First-principles data

LDA gives rhombohedral In3Ga2N4As (space group R3m, No. 160) (ε_[0001] = +1.5%, uniaxial) a N(E) within ~0.2 eV of EF of 0.037 states/eV per atom.
TM predicts that trigonal Sn5Si2C (space group P3m1, No. 156) (under an applied pressure of 4 GPa) has a N(E) within ~0.2 eV of EF of 0.295 states/eV per atom.
rSCAN predicts that Al2GeSi (space group Cm) has a N(E) within ~0.2 eV of EF of 0.392 states/eV per atom.
vdW-DF2 gives Ca2AuAg (space group Fm-3m) a N(E) within ~0.2 eV of EF of 0.794 states/eV per atom, a mean carrier speed at the Fermi energy of 5.679 10⁵ m/s, a direction-averaged ωp of 5.770 eV and a product of resistivity and electron mean free path, averaged over directions of 10.24 10⁻¹⁶ Ω m².
r²SCAN predicts that trigonal Hf4Al2CB (space group P-3m1, No. 164) has a N(E) within ~0.2 eV of EF of 0.409 states/eV per atom.
GGA-PBEsol predicts that orthorhombic TaIr (space group Pnma, No. 62) has a N(E) within ~0.2 eV of EF of 0.558 states/eV per atom, a Hill-averaged shear modulus GH of 96.08 GPa, an aggregate Young's modulus Y (VRH) of 257.0 GPa, a νH of 0.337, a vL (polycrystal) of 4.481 km s⁻¹ and a polycrystalline transverse sound velocity of 2.220 km s⁻¹.
HSE06 gives orthorhombic Zr2GaP (space group Cmcm, No. 63) a N(E) within ~0.2 eV of EF of 0.322 states/eV per atom.
TM predicts that TaPtCu4 (space group F-43m) has a N(E) within ~0.2 eV of EF of 0.539 states/eV per atom.
GGA-PBEsol gives tetragonal HfNi2Si2 (space group I4/mmm, No. 139) a N(E) within ~0.2 eV of EF of 0.530 states/eV per atom, a direction-averaged ωp of 5.387 eV, an intraband plasma frequency ωp (E ∥ ab) of 4.700 eV, a Drude plasma energy ħω_p along the c axis of 6.547 eV, a product of resistivity and electron mean free path, averaged over directions of 9.656 10⁻¹⁶ Ω m² and a ρλ figure of merit for basal-plane transport of 11.72 10⁻¹⁶ Ω m².
v2-sregTM predicts that NbPd2Al (space group P4/mmm) (at 6 GPa) has a N(E) within ~0.2 eV of EF of 0.575 states/eV per atom and a mean carrier speed at the Fermi energy of 4.769 10⁵ m/s.
HSE06 predicts that tetragonal BaNiSn3 (space group I4mm, No. 107) (under biaxial strain of -2% in the (001) plane) has a N(E) within ~0.2 eV of EF of 0.289 states/eV per atom, a strain energy of 8.031 meV atom⁻¹ and an average of the two in-plane principal stresses (tension taken as positive) of -2.661 GPa.
r²SCAN gives Mg2Pd3Sn (space group P-3m1) a N(E) within ~0.2 eV of EF of 0.330 states/eV per atom, a direction-averaged ωp of 6.978 eV, an intraband plasma frequency ωp (E ∥ ab) of 6.992 eV, a Drude plasma energy ħω_p along the c axis of 6.949 eV, a product of resistivity and electron mean free path, averaged over directions of 9.913 10⁻¹⁶ Ω m² and a ρλ figure of merit for basal-plane transport of 9.664 10⁻¹⁶ Ω m².